Compound	Space group	Case	Functional	Remark	Result
ordered Cd0.625Hg0.25Zn0.125S	No. 8	neutral Vac(Cd) defect (site 3 of 5), 48-atom cell	r²SCAN	doubtful: the moment doesn't fit the electron count, so bands are partly filled on this k-mesh	M_tot per cell 1.003 Bohr magnetons; largest on-site spin moment 0.210 Bohr magnetons
GeS2	No. 137	Ru(Ge) defect, 1 in 8	LDA	doubtful: it includes the strain energy of another functional's geometry	energy of substitution 1.51 eV